Computed values

Formula; Theory; Remark; Minimum energy thermochemically required for the reaction at 0 K [eV]
capture of a free electron by vapor-phase AlH2(AsH3) with dissociation to AlH2⁻ + AsH3; PBE0-D3(BJ)//ωB97X-D3(BJ); not checked against measurements; -0.47